Sr2NiO3Br (P4/nmm) (on the lattice of Sr2NiO3Cl) was studied in DFT (r2SCAN), where its elastic constant C13 equals 62.85 GPa, its elastic constant C33 equals 94.93 GPa, its elastic constant C44 equals 52.23 GPa, its largest spin moment on one atom equals 0.933 μB, its Poisson's ratio (Hill average) equals 0.263 and its longitudinal speed of sound in a polycrystal equals 5.309 km/s.
Within DFT (r2SCAN), tetragonal Cd2GeS4 (I-42m) is found to have an elastic constant C13 of 31.22 GPa, an elastic constant C33 of 43.62 GPa, an elastic constant C44 of 22.51 GPa, a Poisson's ratio (Hill average) of 0.319, a longitudinal speed of sound in a polycrystal of 3.674 km/s and a transverse speed of sound in a polycrystal of 1.893 km/s.
Within DFT (PBEsol), tetragonal Cr13CoIr2 (P4/mmm) (remark: doubtful) is found to have an elastic constant C13 of 158.8 GPa, an elastic constant C33 of 402.8 GPa, an elastic constant C44 of 138.8 GPa, a largest spin moment on one atom of 1.414 μB, a Poisson's ratio (Hill average) of 0.275 and a longitudinal speed of sound in a polycrystal of 6.408 km/s.
Within DFT (r2SCAN), tetragonal ScGeTaO6 (P42nm) is found to have an elastic constant C13 of 147.8 GPa, an elastic constant C33 of 493.3 GPa, an elastic constant C44 of 107.2 GPa, a Poisson's ratio (Hill average) of 0.283, a longitudinal speed of sound in a polycrystal of 7.563 km/s and a transverse speed of sound in a polycrystal of 4.162 km/s.
Within DFT (r2SCAN), hexagonal HfRuGe (P-6m2) is found to have an elastic constant C13 of 91.12 GPa, an elastic constant C33 of 276.8 GPa, an elastic constant C44 of 52.02 GPa, a Poisson's ratio (Hill average) of 0.371, a longitudinal speed of sound in a polycrystal of 4.673 km/s and a transverse speed of sound in a polycrystal of 2.118 km/s.
PtAl (R-3m) (on the lattice of PtCu) was studied in DFT (r2SCAN), where its elastic constant C13 equals 167.7 GPa, its elastic constant C33 equals 404.9 GPa, its elastic constant C44 equals 69.49 GPa, its Poisson's ratio (Hill average) equals 0.338, its longitudinal speed of sound in a polycrystal equals 5.545 km/s and its transverse speed of sound in a polycrystal equals 2.743 km/s.
Within rVV10, MnGa2S4 (P-3m1) (remark: not the ground state) is found to have an elastic constant C13 of 17.11 GPa, an elastic constant C33 of 59.44 GPa, an elastic constant C44 of 11.32 GPa, a largest spin moment on one atom of 4.270 μB and a Poisson's ratio (Hill average) of 0.285.
Within r2SCAN+D3(BJ), trigonal Ca2PbCl6 (P-31m) is found to have an elastic constant C13 of 9.76 GPa, an elastic constant C33 of 18.12 GPa, an elastic constant C44 of 5.66 GPa and a Poisson's ratio (Hill average) of 0.282.
Within DFT (PBEsol), LaYO2Te (I4mm) is found to have an elastic constant C13 of 43.71 GPa, an elastic constant C33 of 118.6 GPa, an elastic constant C44 of 18.66 GPa, a Poisson's ratio (Hill average) of 0.303, a longitudinal speed of sound in a polycrystal of 4.460 km/s and a transverse speed of sound in a polycrystal of 2.370 km/s.
Within DFT (PBEsol), rhombohedral ZnSnS3 (R-3) is found to have an elastic constant C13 of 12.78 GPa, an elastic constant C33 of 24.32 GPa, an elastic constant C44 of 4.92 GPa and a Poisson's ratio (Hill average) of 0.298.
Within DFT (PBEsol), tetragonal Fe5BGe2 (I4/mcm) (cell parameters taken from Fe5BSi2) is found to have an elastic constant C13 of 145.7 GPa, an elastic constant C33 of 366.9 GPa, an elastic constant C44 of 75.57 GPa, a largest spin moment on one atom of 1.872 μB, a Poisson's ratio (Hill average) of 0.316 and a longitudinal speed of sound in a polycrystal of 6.647 km/s.
Within HSE12, HfTiNbSn (P4mm) is found to have an elastic constant C13 of 97.84 GPa, an elastic constant C33 of 215.1 GPa, an elastic constant C44 of 81.64 GPa, a Poisson's ratio (Hill average) of 0.306, a longitudinal speed of sound in a polycrystal of 4.817 km/s and a transverse speed of sound in a polycrystal of 2.548 km/s.
Within DFT (PBEsol), tetragonal Rb2MgBr2Cl2 (I4/mmm) is found to have an elastic constant C13 of 10.27 GPa, an elastic constant C33 of 35.84 GPa, an elastic constant C44 of 5.20 GPa, a Poisson's ratio (Hill average) of 0.296, a longitudinal speed of sound in a polycrystal of 3.170 km/s and a transverse speed of sound in a polycrystal of 1.706 km/s.
V2NbCo3 (P4/mmm) was studied in hybrid DFT (HSE06) (remark: doubtful: it relaxed to a cell whose proportions differ from the given one's by over 8%), where its elastic constant C13 equals 121.2 GPa, its elastic constant C33 equals 292.7 GPa, its elastic constant C44 equals 117.5 GPa, its largest spin moment on one atom equals 1.867 μB, its Poisson's ratio (Hill average) equals 0.261 and its longitudinal speed of sound in a polycrystal equals 6.320 km/s.
Within DFT (PBEsol), tetragonal Co3Ni2 (P4/mmm) is found to have an elastic constant C13 of 184.6 GPa, an elastic constant C33 of 342.9 GPa, an elastic constant C44 of 169.7 GPa, a largest spin moment on one atom of 1.715 μB, a Poisson's ratio (Hill average) of 0.284 and a longitudinal speed of sound in a polycrystal of 6.535 km/s.
Within DFT (r2SCAN), tetragonal Hf2TaRu (P4/mmm) is found to have an elastic constant C13 of 123.5 GPa, an elastic constant C33 of 230.8 GPa, an elastic constant C44 of 94.03 GPa, a Poisson's ratio (Hill average) of 0.292, a longitudinal speed of sound in a polycrystal of 4.421 km/s and a transverse speed of sound in a polycrystal of 2.397 km/s.